Task: estimate the MS2 result for a neutral Co-on-Nb antisite in Co4NbTa [No. 216] (24-site supercell, all Δμ = 0 relative to the elemental phases) (remark: doubtful: it includes the strain energy of another functional's geometry).
Answer: formation energy -0.35 eV

Task: estimate the GFN1-xTB (tight binding) result for a neutral lattice vacancy in W (wolfram) [No. 229] (32-site supercell, all Δμ = 0 relative to the elemental phases).
Answer: formation energy 1.01 eV
Experimentally, W (Im-3m) has a vacancy formation energy of 4 eV (positron annihilation).

Task: estimate the SevenNet-l3i5 (machine-learned potential) result for the neutral Pt vacancy (next to 8 Al, 5 Pt and 1 Ru) in Al5NiPt2Ru2 [No. 99] (40-site supercell, all Δμ = 0 relative to the elemental phases).
Answer: formation energy 1.43 eV

Task: estimate the PBE+D3 result for a neutral Te vacancy (site 3 of 5) in BiSb3STe5 [Cm] (30-atom cell, from the pure elements) (remark: doubtful: it includes the strain energy of another functional's geometry).
Answer: formation energy 1.17 eV